BaCoZn3 in Pm-3m, No. 221
functional: PBEsol+DMFT
largest lasting moment of a d shell in the paramagnet: 0.109 μB
largest instantaneous moment of a d shell: 1.275 μB
mass enhancement of the quasiparticles: 1.158